formula, space group, system, theory, remark, WF [eV]
Ni₄CuAl₃, P4/mmm, "(110) slab, 10.2 Å film", DFT-HSE06, -, 4.78
Sc₂PBi, P6₃/mmc, "(11-20) slab, 9.4 Å film", HSEsol+SOC, doubtful: this k-mesh is coarse for a metal, 4.06
TiNiAl₂, P3m1, "(11-20) slab, 8.4 Å film", DFT-r2SCAN, -, 3.54
Rh₂Co, -, "(0001)-oriented film, about 13 Å thick ({111} on the underlying cubic axes), with Ru for the outermost Rh", MS-PBEl, -, 5.18
Ti₂Co, I4/mcm, "(100) slab, 8.7 Å film", DFT-HSE06, -, 2.74
NbSiSb, P4/nmm, "(100) slab, 9.1 Å film", AM05, -, 4.15
Ca₂Pd₂Ga, C2/c, "(010) slab, 11.3 Å film", DFT-r2SCAN, -, 3.25
ZrNiGe, P6₃mc, "(11-20) slab, 4.1 Å film", DFT-PBEsol, -, 4.47
Ag₅Cu₂, C2/m, "(100) slab, 9.5 Å film", DFT-r2SCAN, -, 4.26
Ta₄Nb₅Rh, P4/mmm, "(110) slab, 9.2 Å film", DFT-r2SCAN, -, 4.59
HfZrCSi, P4/mmm, "(110) slab, 12.5 Å film", optB86b-vdW, -, 4.74
MgScS2, R-3m, "(10-10) surface, 10.4 Å film", DFT-PBEsol, -, 4.15
Ta₂Ni₂GeSi, Pmc2₁, "(110) slab, 9.8 Å film", DFT-r2SCAN, -, 5.08
Nb₃WCN₃, P3m1, "(11-20) slab, 4.4 Å film", r2SCAN+D3(BJ)-ATM, -, 4.00
PtTa2S4Se2, -, sheet, DFT-HSE06, -, 5.40
ordered NiGa₀.₈Al₀.₂, P4/mmm, "(110) slab, 6.1 Å film", DFT-PBEsol, -, 4.81